Simulation summary

According to a mean-field microkinetic model on optB88-vdW//rev-vdW-DF2 (worse than guessing on published processes), thermal Ir ALD on Ir(111) (Ir(Me-amd)(CO)2 + O3) (doses: 10 Pa for 2 s then 100 Pa for 10 s, with 5 s purges, Me-amd: N,N'-dimethylacetamidinate) (remark: this model missed its lab check; the model has no sink for the precursor's carbon, so any that stays limits growth; saturation is unsure, as dense layers rebuild the surface; no growth of Ir, with solid IrO2 favoured; that may be false, as this functional puts deposition too far uphill) has a net Ir growth per cycle (100 °C) of 0.032 atoms/nm².